Calculated properties

formula, case, method, remark, mean Cl-Si ICOHP for added chlorine bonded to 1 Si [eV], mean Cl-Si bond order (ICOBI) for added Cl bonded to 1 Si
"initially bare β-Si3N4(10-10), after adsorbing 3.0 HCl per nm²", 1.32 nm² cell, r2SCAN+rVV10, "a rebuilt layer, which a real surface needn't reach; from a provisional projection", -7.66, 0.87
"Si(111), each top Si atom capped by one Cl, after adsorption of 6.9 Cl nm⁻²", "periodic surface cell, 1.15 nm² in area", r2SCAN+rVV10, "a rebuilt layer, which a real surface needn't reach; from a provisional projection", -7.11, 0.87
"a rearranged form of amorphous SiO2 with free OH, after adsorbing 2.8 HCl per nm²", 1.45 nm² cell, r2SCAN+rVV10, "a rebuilt layer, which a real surface needn't reach; from a provisional projection; one patch of a glass that a learned potential made", -8.43, 0.93